DFT results

As₂BaInK [Ima2, #46]; an optimally tuned hybrid (PBE-based); tuned short-range exact-exchange mixing parameter 26.0 %; position variance ⟨r²⟩ − ⟨r⟩² of the tuning Wannier function 3.57 Å²
SrZnSnSe4 [Ama2]; an optimally tuned hybrid (PBE-based); tuned short-range exact-exchange mixing parameter 34.0 %; position variance ⟨r²⟩ − ⟨r⟩² of the tuning Wannier function 2.43 Å²